Relaxed structures from a DFT study of these cases:
- an O vacancy with added H near the interface of SiO2 on Si(001)
- an O vacancy near the interface of SiO2 on Si(001)

They can include metastable forms and reference structures, such as a clean host or a free molecule. Learned potentials proposed many of the starting structures, and made any amorphous part.

A periodic cell (H7O85Si166, charge -1), relaxed in r2SCAN:
258
Lattice="12.1738 0 0 0 12.1738 0 -0.3008 0.1299 29.8115" pbc="T T T"
O 0.957 8.34 0.016
O 5.964 6.089 0.122
Si 9.362 11.262 0.114
O 3.811 1.394 0.228
Si 2.458 8.96 0.391
Si 2.257 0.938 0.543
O 10.415 10.096 0.487
Si 4.471 5.566 0.635
Si 11.722 7.683 0.638
Si 7.117 10.577 0.634
Si 5.29 1.935 0.701
Si 11.905 3.918 0.735
Si 7.452 6.638 0.684
Si 9.555 3.295 0.894
O 9.883 0.306 1.033
Si 2.323 10.992 1.677
Si 3.513 7.355 1.824
Si 6.115 0.092 1.927
Si 7.197 8.605 1.946
Si 10.904 9.439 1.929
Si 1.113 2.446 1.957
Si 8.412 4.979 2.038
Si 12.102 5.876 1.99
Si 4.817 3.75 2.07
Si 9.661 1.408 2.225
Si 4.173 11.57 3.147
Si 5.319 8.021 3.247
Si 0.516 10.426 3.164
Si 2.919 3.152 3.32
Si 1.765 6.652 3.263
Si 9.038 9.105 3.339
Si 7.804 0.7 3.44
Si 6.64 4.295 3.411
Si 10.246 5.564 3.391
Si 11.581 1.795 3.457
Si 1.124 8.56 4.547
Si 3.546 1.23 4.565
Si 5.991 6.189 4.645
Si 4.749 9.816 4.634
Si 10.876 3.69 4.701
Si 2.365 4.929 4.727
Si 8.442 10.973 4.677
Si -0.048 12.118 4.725
Si 7.203 2.493 4.792
Si 9.652 7.353 4.765
Si 1.78 0.618 6.021
Si 5.332 1.842 6.025
Si 4.203 5.538 6.044
Si 11.523 7.981 6.024
Si 2.929 9.166 5.978
Si 6.594 10.377 6.017
Si 9.064 3.082 6.085
Si 0.522 4.316 6.052
Si 7.8 6.744 6.064
Si 10.263 11.566 6.053
Si 9.671 1.238 7.404
Si 1.144 2.464 7.373
Si 4.778 3.684 7.386
Si 8.429 4.912 7.42
Si -0.072 6.145 7.397
Si 3.568 7.363 7.383
Si 7.205 8.567 7.415
Si 10.88 9.765 7.425
Si 2.358 10.976 7.386
Si 5.987 12.202 7.385
Si 7.825 0.644 8.741
Si 11.497 1.865 8.75
Si 2.958 3.085 8.745
Si 6.601 4.278 8.765
Si 10.272 5.53 8.755
Si 1.755 6.735 8.754
Si 5.389 7.945 8.773
Si 9.044 9.15 8.777
Si 0.533 10.403 8.764
Si 4.174 11.579 8.753
Si -0.071 0.061 10.125
Si 3.565 1.252 10.097
Si 7.234 2.464 10.121
Si 10.902 3.7 10.113
Si 2.376 4.906 10.117
Si 5.987 6.099 10.139
Si 9.64 7.312 10.143
Si 1.128 8.558 10.099
Si 4.785 9.771 10.123
Si 8.438 11.002 10.108
Si 1.753 0.665 11.49
Si 5.392 1.851 11.456
Si 9.066 3.107 11.471
Si 0.574 4.282 11.479
Si 4.171 5.5 11.529
Si 7.816 6.684 11.514
Si 11.485 7.934 11.463
Si 2.952 9.142 11.454
Si 6.611 10.4 11.467
Si 10.264 11.628 11.463
Si 9.685 1.3 12.825
Si -0.023 6.111 12.814
Si 7.19 8.554 12.796
Si 10.841 9.771 12.78
Si 2.34 10.966 12.782
Si 5.995 12.225 12.835
Si 1.198 2.488 12.899
Si 4.808 3.643 12.862
Si 8.448 4.868 12.922
Si 3.537 7.351 12.867
Si 8.994 9.202 14.125
Si 0.511 10.326 14.108
Si 7.83 0.751 14.16
Si 11.507 1.901 14.21
Si 10.365 5.516 14.18
Si 5.379 7.983 14.181
Si 4.146 11.554 14.151
Si 3.057 3.013 14.308
Si 6.583 4.231 14.289
Si 1.745 6.696 14.267
Si 9.729 7.403 15.433
Si 8.376 11.074 15.438
Si -0.085 12.16 15.432
Si 5.988 6.171 15.506
Si 10.939 3.716 15.62
Si 2.512 4.893 15.628
Si 1.07 8.546 15.58
Si 4.786 9.785 15.572
Si 3.601 1.099 15.653
Si 7.152 2.389 15.749
Si 7.962 6.592 16.666
Si 10.286 11.451 16.726
Si 1.784 0.099 16.838
Si 6.458 10.932 16.795
Si 8.907 3.546 16.859
Si 0.682 4.315 16.945
Si 11.255 8.467 16.885
Si 2.852 9.341 16.857
Si 5.55 1.051 17.027
Si 4.324 5.572 17.039
O 8.295 5.051 17.107
O 10.738 9.965 17.242
O 2.332 10.812 17.343
O 0.375 5.774 17.596
H 4.822 4.335 17.713
H 10.037 0.157 17.897
O 7.888 7.625 17.925
O 1.261 0.756 18.226
O 1.041 3.334 18.193
O 3.11 8.409 18.194
O 6.927 10.16 18.177
O 9.292 3.074 18.37
O 11.339 7.852 18.388
Si 4.196 7.291 18.695
Si 11.682 6.346 18.84
Si 7.08 8.684 18.839
O 10.321 5.498 18.957
O 5.587 8.079 18.972
Si 1.574 2.088 19.083
Si 4.602 1.353 19.233
O 3.194 2.194 19.224
Si 9.705 4.12 19.557
O 4.318 12.022 19.809
O 5.601 2.148 20.222
O 0.4 6.338 20.159
O 3.812 6.684 20.167
O 7.886 8.84 20.219
O 10.895 3.456 20.369
O 8.384 4.507 20.362
O 0.81 1.968 20.489
H 2.137 10.983 20.581
O 6.178 5.717 20.935
O 7.95 1.371 21.038
H 2.487 7.909 21.078
Si 3.455 11.383 21.06
O 10.597 0.952 21.184
Si 11.563 2.276 21.25
O 8.839 11.127 21.182
Si 6.553 1.997 21.532
Si 4.782 6.336 21.457
Si 7.393 4.846 21.581
Si 0.556 6.993 21.632
Si 8.171 9.709 21.567
Si 9.133 0.468 21.686
O 1.738 8.094 21.654
O 4.221 10.102 21.684
O 11.356 7.744 22.014
O 3.321 0.347 22.206
O 6.76 3.468 22.16
O 5.105 7.717 22.225
O 6.739 9.869 22.296
O 4.01 5.256 22.369
H 9.605 3.178 22.545
O 5.831 1.05 22.644
O 0.803 5.746 22.61
O 9.16 8.963 22.58
Si 5.267 9.282 22.592
O 11.85 2.818 22.729
O 8.101 5.69 22.743
Si 4.308 1.139 23.21
O 3.877 2.687 23.167
Si 10.425 8.221 23.237
O 8.977 0.541 23.294
Si 3.798 4.228 23.608
Si 10.634 3.625 23.65
Si 9.225 5.497 23.948
Si 0.947 5.264 24.147
O 9.902 6.987 24.133
O 11.295 9.194 24.215
O 5.009 9.449 24.192
O 2.352 4.461 24.266
O 11.252 0.295 24.462
Si 9.803 1.014 24.599
O 11.877 4.389 24.612
O 4.212 0.457 24.686
O 4.955 4.493 24.725
O 10.019 2.581 24.799
O 1.105 6.619 25.04
O 1.656 12.038 24.951
O 4.825 7.054 25.124
O 8.32 5.235 25.298
Si 5.438 8.512 25.448
O 7.059 8.499 25.624
Si 0.176 12.206 25.593
Si 3.044 0.114 25.753
Si 11.175 9.41 25.821
O 9.042 0.455 25.905
Si 4.906 5.628 25.875
O 9.581 9.447 26.096
O -0.265 10.789 26.294
Si 1.079 7.359 26.459
O 2.247 8.492 26.487
O 0.285 1.337 26.589
O 11.852 8.168 26.634
Si 8.074 9.276 26.623
O 2.887 1.396 26.747
O 3.257 10.999 26.707
Si 7.709 5.091 26.754
O 3.606 5.326 26.769
O 6.212 5.714 26.814
O 7.444 10.755 26.844
O 4.797 8.985 26.867
O 7.449 3.551 27.183
Si 3.291 9.472 27.225
Si 8.268 12.106 27.185
Si 1.532 1.946 27.456
O 1.731 3.564 27.631
O 1.32 6.228 27.626
O 7.251 1.03 27.786
Si 2.427 5.037 27.816
O 8.678 5.859 27.821
O 8.176 8.485 28.033
Si 7.274 2.522 28.398
O 9.318 11.746 28.37
Si 8.722 7.161 28.802
O 2.997 9.385 28.826
O 1.257 1.237 28.898
H -0.165 4.288 29.141
O 5.884 2.629 29.25
H 6.02 10.483 29.21
O 3.134 5.174 29.282
O 10.255 7.419 29.341
O 8.546 2.797 29.359

A periodic cell (H7O85Si166, net moment 1 μB), relaxed in r2SCAN:
258
Lattice="12.1738 0 0 0 12.1738 0 -0.3008 0.1299 29.8115" pbc="T T T"
O 0.952 8.368 0.012
O 5.961 6.125 0.146
Si 9.356 11.303 0.08
O 3.798 1.416 0.226
Si 2.45 8.982 0.414
O 10.416 10.151 0.475
Si 2.25 0.949 0.559
Si 11.713 7.721 0.642
Si 7.112 10.609 0.617
Si 5.273 1.955 0.717
Si 11.896 3.942 0.744
Si 4.468 5.594 0.651
Si 7.44 6.69 0.717
Si 9.547 3.333 0.904
O 9.856 0.371 0.976
Si 2.319 11.008 1.694
Si 3.503 7.374 1.839
Si 6.107 0.108 1.926
Si 10.895 9.481 1.919
Si 1.105 2.463 1.96
Si 8.405 5.014 2.044
Si 12.092 5.905 1.987
Si 7.183 8.652 1.961
Si 4.805 3.771 2.079
Si 9.65 1.428 2.212
Si 0.509 10.439 3.171
Si 4.172 11.58 3.154
Si 2.91 3.161 3.326
Si 1.755 6.662 3.269
Si 5.31 8.041 3.258
Si 9.037 9.127 3.338
Si 7.803 0.707 3.434
Si 11.572 1.798 3.45
Si 6.636 4.31 3.412
Si 10.244 5.578 3.397
Si 3.543 1.238 4.567
Si 5.987 6.201 4.648
Si 1.116 8.568 4.551
Si 4.742 9.828 4.646
Si 10.871 3.694 4.696
Si 2.357 4.936 4.731
Si 8.439 10.985 4.68
Si 12.121 12.128 4.728
Si 7.202 2.501 4.786
Si 9.648 7.368 4.764
Si 1.779 0.619 6.022
Si 5.333 1.844 6.023
Si 4.199 5.539 6.044
Si 11.519 7.982 6.027
Si 2.922 9.168 5.982
Si 6.594 10.379 6.019
Si 9.062 3.081 6.081
Si 0.517 4.313 6.052
Si 7.8 6.748 6.063
Si 10.261 11.568 6.056
Si 9.67 1.237 7.404
Si 1.143 2.461 7.373
Si 4.777 3.683 7.384
Si 8.428 4.91 7.415
Si 12.098 6.141 7.395
Si 3.564 7.36 7.383
Si 7.204 8.566 7.415
Si 10.879 9.763 7.425
Si 2.353 10.974 7.388
Si 5.986 12.203 7.384
Si 7.827 0.635 8.738
Si 11.498 1.854 8.749
Si 2.961 3.074 8.743
Si 6.603 4.269 8.761
Si 10.271 5.517 8.752
Si 1.754 6.723 8.751
Si 5.39 7.935 8.77
Si 9.046 9.14 8.776
Si 0.532 10.392 8.765
Si 4.174 11.57 8.75
Si -0.07 0.047 10.123
Si 3.566 1.238 10.096
Si 7.236 2.452 10.117
Si 10.901 3.686 10.111
Si 2.376 4.893 10.113
Si 5.99 6.087 10.135
Si 9.64 7.297 10.138
Si 1.128 8.543 10.097
Si 4.787 9.759 10.118
Si 8.441 10.99 10.104
Si 5.399 1.827 11.45
Si 2.956 9.12 11.449
Si 1.756 0.641 11.488
Si 9.069 3.085 11.469
Si 0.577 4.259 11.475
Si 4.175 5.481 11.522
Si 7.821 6.663 11.511
Si 11.485 7.909 11.458
Si 6.617 10.378 11.459
Si 10.267 11.609 11.461
Si 9.689 1.278 12.825
Si 4.813 3.62 12.848
Si -0.022 6.083 12.809
Si 7.193 8.531 12.79
Si 10.841 9.745 12.771
Si 2.343 10.939 12.779
Si 6.007 12.198 12.827
Si 1.199 2.462 12.894
Si 8.452 4.844 12.919
Si 3.541 7.328 12.862
Si 8.998 9.176 14.118
Si 0.512 10.284 14.097
Si 4.163 11.514 14.138
Si 7.84 0.716 14.161
Si 11.513 1.872 14.212
Si 10.37 5.483 14.181
Si 5.388 7.949 14.174
Si 3.066 2.978 14.29
Si 6.585 4.199 14.278
Si 1.747 6.665 14.257
Si 9.725 7.372 15.423
Si 8.388 11.039 15.446
Si -0.08 12.117 15.416
Si 5.987 6.131 15.5
Si 3.626 1.065 15.628
Si 10.945 3.684 15.632
Si 2.519 4.854 15.605
Si 1.063 8.504 15.577
Si 4.793 9.744 15.569
Si 7.16 2.361 15.739
Si 7.962 6.549 16.651
Si 10.304 11.406 16.73
Si 2.852 9.296 16.843
Si 6.466 10.886 16.797
Si 1.814 12.225 16.782
Si 8.907 3.513 16.861
Si 0.702 4.287 16.936
Si 11.247 8.42 16.887
Si 5.569 1.012 17.014
Si 4.319 5.525 17.026
O 8.322 5.025 17.134
O 10.749 9.921 17.263
O 2.349 10.773 17.327
O 0.429 5.749 17.606
H 4.816 4.293 17.709
H 10.064 0.116 17.902
O 7.877 7.579 17.914
O 1.306 0.732 18.165
O 1.06 3.317 18.206
O 3.086 8.365 18.192
O 6.916 10.111 18.191
O 9.252 3.019 18.385
O 11.299 7.778 18.389
Si 4.165 7.237 18.679
Si 11.717 6.294 18.841
Si 7.051 8.621 18.822
Si 1.628 2.046 19.024
O 10.417 5.362 18.998
O 5.559 8.02 18.957
Si 4.647 1.323 19.219
O 3.237 2.169 19.221
Si 9.713 4.028 19.572
O 4.352 12.003 19.824
O 5.65 2.108 20.227
O 0.426 6.33 20.172
O 3.786 6.642 20.168
O 7.834 8.727 20.226
O 0.843 1.849 20.422
O 10.808 3.254 20.436
O 8.443 4.499 20.425
H 2.135 11.031 20.594
O 6.168 5.695 20.906
O 8.022 1.385 21.087
H 2.441 8.029 21.086
O 8.753 11.05 21.079
Si 3.468 11.39 21.067
O 10.621 0.761 21.171
Si 11.602 2.063 21.165
Si 4.77 6.318 21.442
Si 6.587 1.973 21.542
Si 8.121 9.634 21.534
Si 9.125 0.335 21.643
Si 7.373 4.842 21.566
Si 0.561 6.994 21.635
O 1.693 8.142 21.68
O 4.191 10.078 21.684
O 11.327 7.656 22.054
O 3.366 0.35 22.223
O 6.798 3.451 22.169
O 5.088 7.692 22.22
O 6.716 9.828 22.297
O 4.056 5.23 22.395
H 10.381 4.447 22.564
O 0.875 5.759 22.625
O 9.153 8.954 22.555
Si 5.237 9.258 22.591
O 5.878 1.034 22.668
O 11.904 2.544 22.677
O 8.04 5.702 22.757
Si 4.352 1.123 23.239
O 3.943 2.679 23.218
Si 10.402 8.218 23.24
O 8.992 0.358 23.261
Si 10.981 3.559 23.576
Si 3.865 4.22 23.648
Si 8.982 5.629 24.088
Si 1.05 5.314 24.158
O 9.83 7.014 24.172
O 11.287 9.187 24.202
O 4.983 9.444 24.188
O 2.402 4.457 24.283
O 9.891 2.628 24.354
O 11.259 0.392 24.477
Si 9.774 1.013 24.508
O -0.2 4.362 24.58
O 4.23 0.447 24.714
O 4.975 4.513 24.8
O 1.653 12.086 24.955
O 1.092 6.624 25.087
O 4.839 7.069 25.146
O 8.015 5.431 25.359
Si 5.427 8.539 25.462
O 7.049 8.541 25.639
Si 0.177 12.251 25.604
Si 3.042 0.137 25.771
Si 11.165 9.436 25.808
O 9.038 0.657 25.889
Si 4.841 5.664 25.937
O 9.573 9.478 26.063
O 11.891 10.824 26.262
Si 1.061 7.384 26.512
O 2.24 8.496 26.523
O 0.277 1.384 26.596
O 11.835 8.2 26.63
Si 8.068 9.344 26.615
O 3.476 5.388 26.726
O 7.472 10.848 26.748
O 3.218 11.018 26.723
O 2.881 1.427 26.752
Si 7.561 5.186 26.875
O 4.785 9.023 26.871
O 6.05 5.748 27.003
O 7.411 3.618 27.209
Si 8.278 12.194 27.151
Si 3.28 9.494 27.254
Si 1.531 1.964 27.485
O 1.704 3.585 27.656
O 1.25 6.246 27.676
O 7.249 1.09 27.773
O 8.609 5.952 27.846
Si 2.377 5.067 27.851
O 8.172 8.587 28.043
O 9.32 11.784 28.324
Si 7.257 2.568 28.421
Si 8.695 7.258 28.836
O 2.999 9.406 28.848
O 1.252 1.228 28.904
H -0.187 4.302 29.143
H 6.015 10.505 29.195
O 5.868 2.654 29.263
O 3.144 5.208 29.274
O 10.243 7.477 29.333
O 8.541 2.851 29.355

A periodic cell (H7O85Si166, charge -1), relaxed in r2SCAN:
258
Lattice="12.1738 0 0 0 12.1738 0 -0.3008 0.1299 29.8115" pbc="T T T"
O 0.966 8.339 0.009
O 5.958 6.069 0.102
Si 9.375 11.267 0.095
O 3.838 1.378 0.268
Si 2.457 8.966 0.429
O 10.437 10.114 0.482
Si 2.283 0.936 0.591
Si 4.465 5.543 0.624
Si 11.721 7.691 0.631
Si 7.131 10.578 0.624
Si 5.307 1.934 0.739
Si 11.919 3.913 0.75
Si 7.447 6.622 0.663
Si 9.569 3.296 0.909
O 9.879 0.325 1.003
Si 2.327 10.99 1.717
Si 3.516 7.339 1.823
Si 6.134 0.08 1.94
Si 7.203 8.597 1.927
Si 10.913 9.448 1.926
Si 1.127 2.448 1.982
Si 8.415 4.981 2.036
Si 12.103 5.882 1.985
Si 4.82 3.753 2.09
Si 9.671 1.4 2.224
Si 5.326 8.015 3.239
Si 0.516 10.425 3.183
Si 4.188 11.565 3.163
Si 2.926 3.155 3.341
Si 1.765 6.649 3.265
Si 9.041 9.101 3.328
Si 7.821 0.691 3.446
Si 6.649 4.299 3.418
Si 10.25 5.566 3.389
Si 11.587 1.788 3.464
Si 3.556 1.228 4.575
Si 6 6.193 4.649
Si 1.13 8.556 4.553
Si 4.761 9.806 4.639
Si 10.878 3.689 4.699
Si 2.368 4.934 4.738
Si 8.451 10.964 4.68
Si -0.044 12.118 4.739
Si 7.213 2.491 4.791
Si 9.659 7.355 4.762
Si 1.788 0.617 6.029
Si 5.342 1.844 6.029
Si 4.21 5.543 6.048
Si 11.528 7.978 6.027
Si 2.938 9.164 5.982
Si 6.603 10.373 6.02
Si 9.069 3.082 6.085
Si 0.524 4.314 6.055
Si 7.809 6.747 6.064
Si 10.268 11.561 6.06
Si 9.675 1.237 7.405
Si 1.15 2.464 7.377
Si 4.784 3.688 7.386
Si 8.435 4.913 7.417
Si -0.067 6.143 7.4
Si 3.577 7.365 7.389
Si 7.215 8.567 7.418
Si 10.889 9.761 7.43
Si 2.367 10.974 7.39
Si 5.995 12.203 7.384
Si 7.83 0.645 8.741
Si 2.965 3.088 8.746
Si 11.501 1.864 8.75
Si 6.607 4.283 8.762
Si 10.275 5.527 8.754
Si 1.762 6.733 8.755
Si 5.399 7.949 8.776
Si 9.052 9.149 8.781
Si 0.541 10.399 8.768
Si 4.182 11.584 8.754
Si -0.066 0.06 10.124
Si 3.573 1.257 10.1
Si 7.24 2.469 10.117
Si 10.905 3.701 10.112
Si 2.384 4.908 10.122
Si 5.996 6.102 10.14
Si 9.643 7.308 10.141
Si 1.135 8.553 10.103
Si 4.797 9.777 10.123
Si 8.445 11.003 10.106
Si 2.965 9.142 11.449
Si 1.756 0.669 11.487
Si 5.403 1.857 11.455
Si 9.068 3.111 11.47
Si 0.576 4.286 11.477
Si 4.184 5.503 11.531
Si 7.823 6.684 11.517
Si 11.486 7.925 11.46
Si 6.622 10.406 11.47
Si 10.266 11.631 11.461
Si 6.013 0.063 12.835
Si 9.686 1.306 12.822
Si -0.026 6.107 12.821
Si 7.193 8.555 12.794
Si 10.837 9.764 12.766
Si 2.346 10.966 12.769
Si 1.199 2.494 12.894
Si 4.83 3.649 12.864
Si 8.455 4.87 12.928
Si 3.55 7.355 12.865
Si 8.994 9.203 14.122
Si 0.509 10.318 14.079
Si 4.158 11.555 14.129
Si 7.843 0.766 14.178
Si 11.504 1.91 14.205
Si 10.362 5.514 14.199
Si 5.391 7.978 14.187
Si 3.066 3.022 14.287
Si 6.602 4.23 14.309
Si 1.749 6.706 14.254
Si 9.716 7.408 15.44
Si 8.383 11.075 15.437
Si -0.089 12.152 15.388
Si 6.002 6.168 15.525
Si 3.616 1.11 15.616
Si 10.936 3.71 15.643
Si 2.524 4.904 15.601
Si 1.059 8.552 15.566
Si 4.788 9.79 15.559
Si 7.186 2.404 15.792
Si 7.967 6.596 16.702
Si 10.299 11.457 16.712
Si 1.789 0.115 16.762
Si 2.839 9.369 16.826
Si 6.457 10.937 16.782
Si 0.694 4.343 16.91
Si 11.245 8.475 16.878
Si 5.553 1.052 17.005
Si 8.938 3.562 16.957
Si 4.312 5.587 17.033
O 8.339 5.075 17.191
O 10.749 9.978 17.25
O 2.333 10.843 17.315
O 0.371 5.813 17.535
H 4.79 4.362 17.743
H 10.061 0.179 17.875
O 7.869 7.637 17.956
O 1.237 0.811 18.118
O 1.068 3.405 18.192
O 3.073 8.445 18.173
O 6.913 10.176 18.176
O 11.295 7.845 18.38
O 9.326 3.108 18.486
Si 4.149 7.322 18.666
Si 11.738 6.365 18.823
Si 7.04 8.702 18.843
Si 1.571 2.104 19.012
O 5.542 8.107 18.959
O 10.448 5.445 19.068
Si 4.602 1.333 19.199
O 3.187 2.166 19.207
Si 9.736 4.136 19.691
O 4.339 12.003 19.794
O 0.535 6.423 20.084
O 3.73 6.733 20.138
O 5.608 2.128 20.187
O 7.817 8.869 20.242
O 0.749 1.944 20.373
O 8.427 4.64 20.463
H 2.146 10.986 20.545
O 10.771 3.434 20.676
O 6.108 5.758 20.775
H 2.428 8.343 21.039
Si 3.458 11.386 21.039
O 7.969 1.427 21.081
O 10.59 0.899 21.231
Si 11.603 2.187 21.289
O 8.762 11.138 21.281
Si 4.73 6.36 21.382
Si 6.531 2.014 21.515
Si 7.271 4.926 21.535
Si 0.626 7.146 21.528
O 1.589 8.442 21.497
Si 8.123 9.692 21.608
Si 9.111 0.475 21.738
O 4.21 10.106 21.694
O 11.328 7.653 21.952
O 6.707 3.512 22.097
O 3.31 0.363 22.168
O 5.051 7.703 22.211
O 4.071 5.209 22.286
O 6.715 9.82 22.384
O 1.142 5.996 22.518
O 5.813 1.078 22.638
O 9.156 8.918 22.555
Si 5.222 9.259 22.62
O -0.075 2.543 22.747
O 7.761 5.806 22.798
Si 4.279 1.141 23.199
O 3.85 2.689 23.169
H 9.766 4.435 23.235
Si 10.406 8.129 23.182
O 8.977 0.665 23.338
Si 3.874 4.241 23.566
Si 8.989 5.501 23.844
Si 1.133 5.481 24.04
O 9.843 6.866 24.021
O 2.47 4.6 24.249
O 11.295 9.029 24.202
O 4.926 9.4 24.215
Si -0.137 2.904 24.393
O -0.16 4.602 24.384
Si 9.863 1.045 24.638
O 11.174 12.262 24.568
O 4.157 0.438 24.659
O 10.375 2.561 24.697
O 5.049 4.493 24.664
O 1.237 6.781 24.987
O 1.614 11.905 24.992
O 4.741 7.024 25.179
O 8.393 5.067 25.28
Si 5.376 8.48 25.479
O 7.001 8.485 25.627
Si 0.145 12.028 25.674
Si 3.006 12.256 25.747
Si 11.146 9.248 25.809
O 8.99 0.665 25.942
Si 4.925 5.571 25.865
O 9.547 9.323 26.028
O -0.264 10.583 26.322
Si 1.106 7.351 26.479
O 11.798 8.002 26.634
O 2.187 8.55 26.609
Si 8.047 9.263 26.598
O 2.82 1.373 26.714
Si 7.744 5.054 26.742
O 6.269 5.716 26.742
O 3.302 11.01 26.737
O 0.21 1.042 26.796
O 3.681 5.136 26.783
O 7.496 10.782 26.755
O 4.772 8.959 26.907
O 7.452 3.536 27.211
Si 8.269 12.142 27.179
Si 3.291 9.499 27.293
Si 1.471 1.867 27.467
O 1.682 3.498 27.642
O 1.381 6.15 27.551
Si 2.449 4.936 27.8
O 8.707 5.886 27.759
O 7.23 1.008 27.85
O 8.151 8.502 28.026
O 9.327 11.733 28.341
Si 7.276 2.513 28.437
Si 8.717 7.169 28.779
O 3.032 9.436 28.895
O 1.287 1.235 28.958
H -0.157 4.275 29.152
H 6.034 10.499 29.197
O 5.893 2.647 29.288
O 3.13 5.129 29.275
O 10.243 7.438 29.333
O 8.564 2.8 29.369
